DFT results

[r²SCAN+rVV10] low-cristobalite SiO2(101) (single-silanol coverage: 4.9 nm⁻²), band of the O-H stretch of weakly hydrogen-bonded OH bonded to Si (the higher in wavenumber of 2 such; 2 modes per cell) at the reacting site before the step Zr-O-H* + HfCl4 → Zr-O-HfCl3* + HCl (earlier: ZrCl4 binds at O-H and loses Cl as HCl, then H2O replaces the grafted group's Cl with OH, releasing HCl (three times)), 1.6 nm² surface cell: average bond length for the stretching mode = 0.965 Å, k_∥ (Cartesian, interatomic, along the bond) = 48.7 eV/Å², hydrogen-bonding distance r(H···O) = 2.52 Å
[GGA-PBEsol] otherwise H-terminated Si(110), band of the symmetric Si-H stretch of SiH3 bonded to Si (one mode per cell) at the reacting site after the step Si2H6(g) → SiH3* + SiH3* (at two bonded surface atoms (bare Si and bare Ge)), 1.3 nm² surface cell (remark: the product may have lower forms): average bond length for the stretching mode = 1.503 Å